Task: estimate the HSE06 hybrid DFT result for Sn substituting for Al (next to 10 Al and 3 Co) in Co₂Al₅ (space group No. 194) (on 1 of 20 sublattice sites).
Answer: substitution energy 1.22 eV

Task: estimate the optB86b-vdW result for MgY₂Te₄ (space group No. 12).
Answer: calculated bandgap energy 0.98 eV

Q: What does DFT-LDA give for a (100)-oriented surface of Y₃Fe₂B₂N₃ (space group No. 139) (slab thickness = 5.1 Å)?
A: The near-Fermi-level density of states (DOS, window half-width ≈ 0.2 eV) is 0.565 states/eV per atom, the spin polarization near EF is -13.83 % and the maximum spin magnetic moment on a single atom is 2.045 Bohr magnetons.

Q: What does r2SCAN meta-GGA give for a (100)-oriented film of CaCo₂Si₂ (roughly 10 Å in thickness, outermost Co sites occupied by Zn)?
A: The work function is 4.16 eV.

Task: estimate the BEEF-vdW result for AuSnAs (space group No. 156).
Answer: near-Fermi-level density of states (DOS, window half-width ≈ 0.4 eV) 0.507 states/eV per atom

Task: estimate the rVV10 result for the neutral O interstitial in TiMo₃S₇Te (space group No. 156) (36 atoms/cell).
Answer: largest displacement of a host atom 0.579 Å

Q: What does rev-vdW-DF2 give for a (100)-oriented film of WMo (roughly 8 Å in thickness, outermost Mo sites occupied by Ru)?
A: The work function is 4.37 eV.

Task: estimate the DFT (PBEsol) result for a neutral missing O atom (site 1 of 2) in LiGaMn₂O₆ (space group No. 146) (40 atoms/cell).
Answer: net μ_spin per cell 24 Bohr magnetons and maximum spin magnetic moment on a single atom 2.869 Bohr magnetons

Task: estimate the r2SCAN meta-GGA result for a neutral Zr-on-Ni antisite defect (site 2 of 4) in ZrNi₈Zn₃ (space group No. 156) (36-atom cell, chemical potentials of the pure elements).
Answer: formation energy -0.58 eV

Task: estimate the HSE06 hybrid DFT result for a (10-11)-oriented surface of hexagonal close-packed Al (slab thickness = 19.6 Å).
Answer: near-Fermi-level density of states (DOS, window half-width ≈ 0.2 eV) 0.366 states/eV per atom

Q: What does CHGNet 0.3.0 (machine-learned potential) give for a (11-20)-oriented surface of SrRhF₆ (space group No. 166) (slab thickness = 10.8 Å)?
A: The γ_surf is 0.05 J m⁻².

Task: estimate the HSE06 hybrid DFT result for a (110)-oriented surface of Cs₂MnCl₆ (space group No. 225) (slab thickness = 10.7 Å).
Answer: net magnetization 0.33 Bohr magnetons per atom